Simulation summary

Crystal	Symmetry	Case	Functional	Remark	Result
tetragonal FeRhPd	P4/nmm, no. 129	(110) surface plane, thickness t = 3.8 Å	DFT (PBEsol)	-	spin polarization ratio near the Fermi energy -19.78 %; largest on-site spin moment 3.120 Bohr magnetons
MgLaYAg	P4mm	(110) surface, 5.3 Å film	SevenNet-0 (machine-learned potential)	-	surface formation energy 0.6 J m⁻²
tetragonal Y4Al2O	I4/mmm, no. 139	(100) surface plane, thickness t = 6.8 Å	DFT (r2SCAN)	-	surface formation energy 1.2 J m⁻²
monoclinic potassium tetrafluoromanganate(III)	P21/c, no. 14	(010) surface plane, thickness t = 11.5 Å	PBEsol+U	-	magnetic moment 0.7 μB/atom
monoclinic Mg2VI6	C2/m, no. 12	2D sheet, 2-layer stack	HSE06+D3(BJ)	-	calculated VBM–CBM gap 3.9 eV
rhombohedral MgGeSn2O6	R3, no. 146	substitutional Pb impurity at the Sn site (PbSn) (site 2 of 2), 1 out of 8	GW (G0W0 from HSE06)	-	calculated largest gap near E_F 2.611 eV; calculated gap between the highest occupied and lowest unoccupied levels 2.611 eV
tetragonal CaZn3Al	I4mm, no. 107	(100) surface plane, thickness t = 6.2 Å	HSEsol	-	calculated VBM–CBM gap 0.0 eV
orthorhombic Zr2TiRh3	Immm, no. 71	neutral interstitial Rh (Rh_{i}), 36-atom simulation cell, with respect to the elemental phases	SevenNet-l3i5 (machine-learned potential)	-	ΔE_f 1.5 eV
Sr2GeAsSb	P-1	-	PET-OMat-S (machine-learned potential)	-	lowest q = 0 optical phonon frequency ν_opt (minus sign if imaginary) 36.73 cm⁻¹
Ti3Ru3Ni2Al2	Amm2	(010) surface, 8.3 Å film	PET-OMat-S (machine-learned potential)	-	surface formation energy 2.1 J m⁻²
tetragonal Ti2Ru3Ni2Al3	P4mm, no. 99	-	DFT (PBEsol)	-	density of states N(E) averaged over approximately E_F ± 0.2 eV 0.372 states/eV per atom; shear modulus (VRH average) 107.1 GPa; E_Hill 273.0 GPa; C11 342.6 GPa; C12 137.2 GPa; C13 120.9 GPa
hexagonal Ti2Cu3Al	P63/mmc, no. 194	neutral Al monovacancy (VAl), 36-atom simulation cell, with respect to the elemental phases	r²SCAN+D3(BJ)-ATM	-	ΔE_f 3.1 eV
BaMgZr2O6	I-42m	-	DFT (r2SCAN)	-	hole conductivity effective mass (directional harmonic mean) 1.323 mₑ
Zn2In2O5	R3m	(11-20) surface, 3.4 Å film	r²SCAN+D3(BJ)-ATM	-	EA 4.5 eV
monoclinic vanadyl difluoride	P21/c, no. 14	-	r²SCAN0	doubtful	calculated largest gap near E_F 4.440 eV
tetragonal SmNi2Sb2	P4/nmm, no. 129	-	HSE12s	not the ground state	magnetic moment 1.3 μB/atom